Simulation summary

Calculations on the O self-interstitial in scandium molybdate (Pbcn) with r2SCAN with HSE06 band edges (remark: further charges may be stable) yield a transition level ε(+/2+) measured from the VBM of 0.52 eV, a transition level ε(+/2+) measured down from the CBM of 4.63 eV, a transition level ε(0/+) measured from the VBM of 1.26 eV, a transition level ε(0/+) measured down from the CBM of 3.89 eV, a transition level ε(2-/0) measured from the VBM of 3.21 eV and a transition level ε(2-/0) measured down from the CBM of 1.93 eV.
Calculations on a defect pair of a C-for-Si substitution and a Mg-for-Si substitution in β-silicon nitride with r²SCAN (remark: some electrons of C_Si–Mg_Si(-4) may be the host's own; C_Si–Mg_Si(-4) may not be converged) yield an association energy for (C_{Si}–Mg_{Si})^{4-} formed from C_{Si}^{2-} + Mg_{Si}^{2-} (positive if bound) of -1.00 eV.
With r²SCAN, we obtain for the (101) surface of Ba2PdO3 (Immm) (ending in Ba over O, from the bulk band edges) a conduction band minimum below the vacuum level of 1.75 eV.
Calculations on the (10-110) surface of TeSe2 (R-3m) (ending in Se over Te) with r2SCAN+rVV10 yield a surface formation energy of 0.30 J/m2.
With r²SCAN, we obtain for the (11-1) surface of FeRuO4 (P21/c) (ending in 0.25 O (out of O) over O, from the bulk band edges) a conduction band minimum below the vacuum level of 6.51 eV.
Calculations on a Si-for-Al substitution in kappa-aluminum oxide (4a site (0.18, 0.35, 0.2), most favorable growth conditions for the defect) with r2SCAN with HSE06 band edges yield a defect formation energy E^f for a mid-gap Fermi level of 0.20 eV.
Calculations on the chalcopyrite magnesium germanium phosphide (110) surface (P-terminated, with MgGe beneath, from the bulk band edges) with r²SCAN yield a conduction band minimum below the vacuum level of 3.79 eV.
Calculations on the (001) surface of pre-perovskite PbTiO3 (I4/m) (ending in half a plane of PbTiO3 over PbTiO3, from the bulk band edges) with HSE06 yield an IP of 6.37 eV. Experiment gives PbTiO3 (P4mm) an ionisation energy of 6.9 eV (valence band maximum relative to vacuum).
Calculations on the GaRuSc (110) surface (Imma) (terminated by half a layer of RuGa, with Sc beneath) with r²SCAN yield a surface formation energy of 1.68 J/m2.
With r2SCAN+rVV10 with HSE06 band edges, we obtain for a Se-on-S antisite in As2SSe2 (C2/m) (defect formation energy minimized over growth conditions) a defect formation energy E^f for a mid-gap Fermi level of -0.05 eV.
Calculations on ScPuBr4 (P-1) with r2SCAN+rVV10 yield an energy per unit area required to peel a layer from the bulk of 12.5 meV/Å², an energy cost per atom of exfoliating a layer of 56 meV atom⁻¹ and an exfoliation energy from a more stable stacking of 13.1 meV/Å².
With r2SCAN with HSE06 band edges, we obtain for O vacancy in Ba2CaMoO6 (Fm-3m) (in the growth that favours it most) (remark: further charges may be stable; The perfect crystal gains by a distortion that a defect or a carrier set off in another calculation, so it is probably unstable at 0 K, and these numbers are for the undistorted form) a defect formation energy E^f for a mid-gap Fermi level of -2.07 eV.